DFT results

Formula	Symmetry	Functional	Remark	Result
WSnLi₈O₈	P-1	MACE-MPA-0 (machine-learned potential)	-	G_VRH 36.46 GPa; VRH-averaged elastic modulus E 92.32 GPa; highest phonon frequency at q = 0 for the cell used in the calculation 667.8 cm⁻¹
VMn2AlO6	R3	PET-OMat-S (machine-learned potential)	not the ground state	G_VRH 72.78 GPa; VRH-averaged elastic modulus E 189.3 GPa; elastic stiffness constant C11 305.3 GPa; elastic stiffness constant C12 143.9 GPa; elastic stiffness constant C13 90.48 GPa; elastic stiffness constant C33 208.3 GPa
ordered Cs₀.₅Rb₀.₅Cd₄As₃	P2/m	PET-OMAD-S (machine-learned potential)	-	G_VRH 18.50 GPa; VRH-averaged elastic modulus E 47.49 GPa; highest phonon frequency at q = 0 for the cell used in the calculation 191.4 cm⁻¹; alloy formation enthalpy from the R-3m parent compounds RbCd₄As₃ and CsCd₄As₃ 1.374 meV atom⁻¹; ν_VRH 0.283; aggregate compressional wave velocity VP 3.186 km s⁻¹
ordered Sn₀.₇₅Si₀.₂₅O₂	Immm	rigid-ion Morse (force field)	-	G_VRH 114.5 GPa; VRH-averaged elastic modulus E 294.0 GPa; highest phonon frequency at q = 0 for the cell used in the calculation 931.7 cm⁻¹; alloy formation enthalpy from the P42/mnm parent compounds SnO₂ and SiO₂ 75.82 meV atom⁻¹; ν_VRH 0.283; aggregate compressional wave velocity VP 7.688 km s⁻¹
Bi₅SnNa₂	I4/mmm	MACE-MPA-0 (machine-learned potential)	-	G_VRH 12.52 GPa; VRH-averaged elastic modulus E 33.90 GPa; highest phonon frequency at q = 0 for the cell used in the calculation 131.3 cm⁻¹; ν_VRH 0.354; aggregate compressional wave velocity VP 2.580 km s⁻¹; transverse acoustic velocity vT in polycrystalline form 1.225 km s⁻¹
SnTiSrBaO₆	I-4	DFT (r2SCAN)	-	G_VRH 101.7 GPa; VRH-averaged elastic modulus E 254.7 GPa; highest phonon frequency at q = 0 for the cell used in the calculation 791.4 cm⁻¹; ν_VRH 0.252; aggregate compressional wave velocity VP 7.029 km s⁻¹; transverse acoustic velocity vT in polycrystalline form 4.046 km s⁻¹
Ag₃CuNi₂	Amm2	EAM (force field)	-	G_VRH 34.68 GPa; VRH-averaged elastic modulus E 94.58 GPa; highest phonon frequency at q = 0 for the cell used in the calculation 209.6 cm⁻¹; alloy formation enthalpy from the I4/mmm parent compounds NiCu₂ and NiAg₂ 29.67 meV atom⁻¹; ν_VRH 0.363; aggregate compressional wave velocity VP 4.122 km s⁻¹
ordered In₀.₅Ga₀.₂₅Al₀.₂₅Sb₀.₇₅As₀.₂₅	Cm	PET-OMAD-S (machine-learned potential)	-	G_VRH 22.83 GPa; VRH-averaged elastic modulus E 59.03 GPa; highest phonon frequency at q = 0 for the cell used in the calculation 310.7 cm⁻¹; alloy formation enthalpy from the R3m parent compounds In₂GaAlSb₄ and In₂GaAlAs₄ 26.99 meV atom⁻¹; ν_VRH 0.293; estimated Vickers hardness (empirical correlation) 3.448 GPa
SnSi3Ge4	P-43m	DFT (PBEsol)	-	G_VRH 47.92 GPa; VRH-averaged elastic modulus E 117.6 GPa; alloy formation enthalpy from the F-43m parent compounds SiGe and SnGe 36.60 meV atom⁻¹; ν_VRH 0.227; estimated Vickers hardness (empirical correlation) 7.236 GPa; aggregate compressional wave velocity VP 5.508 km s⁻¹
ordered Ta₀.₅Nb₀.₅C	P4/mmm	MACE-MPA-0 (machine-learned potential)	-	G_VRH 199.1 GPa; VRH-averaged elastic modulus E 504.9 GPa; elastic stiffness constant C11 617.5 GPa; elastic stiffness constant C12 288.1 GPa; elastic stiffness constant C13 185.2 GPa; elastic stiffness constant C33 707.6 GPa
In2GaAl3Sb6	C2	PET-OMat-S+D3(BJ) (machine-learned potential)	-	G_VRH 24.10 GPa; VRH-averaged elastic modulus E 61.83 GPa; highest phonon frequency at q = 0 for the cell used in the calculation 314.0 cm⁻¹; alloy formation enthalpy from the P-4m2 parent compounds GaAlSb₂ and InAlSb₂ 1.385 meV atom⁻¹; ν_VRH 0.283; estimated Vickers hardness (empirical correlation) 3.639 GPa
AsP₃	R-3m	DFT (LDA)	doubtful: differences from other cells or methods may come from unequal k-meshes, smearings or other settings	G_VRH 53.08 GPa; VRH-averaged elastic modulus E 125.2 GPa; elastic stiffness constant C11 166.2 GPa; elastic stiffness constant C12 55.95 GPa; elastic stiffness constant C13 31.56 GPa; elastic stiffness constant C33 72.94 GPa
ordered Zr₀.₅Ti₀.₅Si	Pmc2₁	PET-OMat-S (machine-learned potential)	-	G_VRH 87.28 GPa; VRH-averaged elastic modulus E 216.9 GPa
ordered CdTe₀.₂₅Se₀.₇₅	P-43m	DFT (LDA)	-	G_VRH 15.48 GPa; VRH-averaged elastic modulus E 42.42 GPa; alloy formation enthalpy from the F-43m parent compounds CdTe and CdSe 11.07 meV atom⁻¹; ν_VRH 0.370; aggregate compressional wave velocity VP 3.571 km s⁻¹; transverse acoustic velocity vT in polycrystalline form 1.622 km s⁻¹
ordered Fe₃Zn₀.₅Hg₀.₅C	Fm-3m	MACE-MPA-0 (machine-learned potential)	-	G_VRH 104.8 GPa; VRH-averaged elastic modulus E 271.8 GPa; highest phonon frequency at q = 0 for the cell used in the calculation 595.3 cm⁻¹; alloy formation enthalpy from the Pm-3m parent compounds Fe₃ZnC and Fe₃HgC 10.32 meV atom⁻¹
NiPt₃Co₂	C2/m	SevenNet-0 (machine-learned potential)	-	G_VRH 71.00 GPa; VRH-averaged elastic modulus E 193.0 GPa; ν_VRH 0.359; aggregate compressional wave velocity VP 4.568 km s⁻¹; transverse acoustic velocity vT in polycrystalline form 2.141 km s⁻¹; θD from the mean sound velocity 300.6 K
ordered Ga₀.₅Al₀.₅Sb₀.₇₅As₀.₂₅	Cm	SevenNet-0+D3(BJ) (machine-learned potential)	-	G_VRH 17.69 GPa; VRH-averaged elastic modulus E 47.71 GPa; highest phonon frequency at q = 0 for the cell used in the calculation 310.5 cm⁻¹; alloy formation enthalpy from the Cm parent compounds GaAlSb₂ and GaAlAs₂ 11.86 meV atom⁻¹
Sn₃ZrS₈	R-3m	DFT (PBEsol)	-	G_VRH 24.41 GPa; VRH-averaged elastic modulus E 60.62 GPa; elastic stiffness constant C11 77.94 GPa; elastic stiffness constant C12 22.83 GPa
MoPBr	P6₃mc	PET-MAD-S 1.6+D3(BJ) (machine-learned potential)	-	G_VRH 32.68 GPa; VRH-averaged elastic modulus E 81.56 GPa; elastic stiffness constant C11 167.8 GPa; elastic stiffness constant C12 33.01 GPa; elastic stiffness constant C13 16.10 GPa; elastic stiffness constant C33 68.58 GPa
Fe₄MoHf	P6₃mc	PET-OMat-S (machine-learned potential)	-	G_VRH 60.77 GPa; VRH-averaged elastic modulus E 158.5 GPa; elastic stiffness constant C11 210.8 GPa; elastic stiffness constant C12 73.06 GPa; elastic stiffness constant C13 101.0 GPa; elastic stiffness constant C33 255.5 GPa
SnGeSiN4	Cc	PET-OMAD-S (machine-learned potential)	-	G_VRH 72.24 GPa; VRH-averaged elastic modulus E 191.3 GPa; ν_VRH 0.324; estimated Vickers hardness (empirical correlation) 10.91 GPa; aggregate compressional wave velocity VP 7.117 km s⁻¹; transverse acoustic velocity vT in polycrystalline form 3.631 km s⁻¹
Fe4MnPdPt2Ni8	Fmm2	PET-OMat-S (machine-learned potential)	-	G_VRH 79.79 GPa; VRH-averaged elastic modulus E 202.9 GPa; highest phonon frequency at q = 0 for the cell used in the calculation 270.5 cm⁻¹; alloy formation enthalpy from the Pmm2 parent compounds Fe₂PdPtNi₄ and Fe₂MnPtNi₄ 1.219 meV atom⁻¹; ν_VRH 0.272; aggregate compressional wave velocity VP 4.904 km s⁻¹
AlIn₂Sc₃N₆	C2/m	SevenNet-0+D3(BJ) (machine-learned potential)	-	G_VRH 93.02 GPa; VRH-averaged elastic modulus E 242.3 GPa; ν_VRH 0.303; aggregate compressional wave velocity VP 7.476 km s⁻¹; transverse acoustic velocity vT in polycrystalline form 3.978 km s⁻¹; θD from the mean sound velocity 591.5 K
Mg₃Pb₂SnSe₆	C2/m	PET-OMat-S (machine-learned potential)	-	G_VRH 27.54 GPa; VRH-averaged elastic modulus E 70.52 GPa; highest phonon frequency at q = 0 for the cell used in the calculation 216.7 cm⁻¹; alloy formation enthalpy from the R-3m parent compounds PbMgSe₂ and SnMgSe₂ 0.625 meV atom⁻¹; ν_VRH 0.280; aggregate compressional wave velocity VP 3.893 km s⁻¹
AlInO₃	R3c	DFT (PBE)	-	G_VRH 94.38 GPa; VRH-averaged elastic modulus E 238.4 GPa; elastic stiffness constant C11 351.5 GPa; elastic stiffness constant C12 142.9 GPa; elastic stiffness constant C13 81.35 GPa
Nb₃VTa₂C₆	C2/m	PET-OMAD-S (machine-learned potential)	-	G_VRH 154.1 GPa; VRH-averaged elastic modulus E 392.0 GPa; highest phonon frequency at q = 0 for the cell used in the calculation 721.4 cm⁻¹; alloy formation enthalpy from the C2/m parent compounds TaNbC₂ and VNbC₂ 8.265 meV atom⁻¹; ν_VRH 0.272; aggregate compressional wave velocity VP 7.048 km s⁻¹
Zn₂Mg₅O₇	R-3m	MACE-MPA-0 (machine-learned potential)	-	G_VRH 87.88 GPa; VRH-averaged elastic modulus E 221.7 GPa; elastic stiffness constant C11 295.9 GPa; elastic stiffness constant C12 91.01 GPa; elastic stiffness constant C13 77.03 GPa; elastic stiffness constant C33 312.9 GPa
ordered HgTe₀.₂₅Se₀.₇₅	P-43m	PET-MAD-S 1.6+D3(BJ) (machine-learned potential)	-	G_VRH 11.79 GPa; VRH-averaged elastic modulus E 32.61 GPa; highest phonon frequency at q = 0 for the cell used in the calculation 166.2 cm⁻¹; alloy formation enthalpy from the F-43m parent compounds HgTe and HgSe 7.306 meV atom⁻¹; ν_VRH 0.382; aggregate compressional wave velocity VP 2.799 km s⁻¹
Sn₂SiGe₃	P3m1	DFT (PBEsol)	-	G_VRH 35.77 GPa; VRH-averaged elastic modulus E 89.49 GPa; elastic stiffness constant C11 110.4 GPa; elastic stiffness constant C12 36.93 GPa; elastic stiffness constant C13 30.48 GPa; elastic stiffness constant C33 122.7 GPa
InGaAl10As12	Amm2	SevenNet-l3i5 (machine-learned potential)	-	G_VRH 30.52 GPa; VRH-averaged elastic modulus E 78.82 GPa; highest phonon frequency at q = 0 for the cell used in the calculation 359.0 cm⁻¹; alloy formation enthalpy from the Pmm2 parent compounds GaAl₅As₆ and InAl₅As₆ -0.077 meV atom⁻¹; ν_VRH 0.291; estimated Vickers hardness (empirical correlation) 4.609 GPa
Li₄SeSO₈	P-1	SevenNet-0 (machine-learned potential)	-	G_VRH 15.71 GPa; VRH-averaged elastic modulus E 41.05 GPa; highest phonon frequency at q = 0 for the cell used in the calculation 1093 cm⁻¹; alloy formation enthalpy from the P21/c parent compounds Li₂SO₄ and Li₂SeO₄ 3.542 meV atom⁻¹; ν_VRH 0.306; aggregate compressional wave velocity VP 4.809 km s⁻¹
ScSbSe₂Te	R3m	PET-OMAD-S+D3(BJ) (machine-learned potential)	-	G_VRH 28.90 GPa; VRH-averaged elastic modulus E 72.78 GPa; elastic stiffness constant C11 86.25 GPa; elastic stiffness constant C12 24.93 GPa; elastic stiffness constant C13 35.10 GPa; elastic stiffness constant C33 92.15 GPa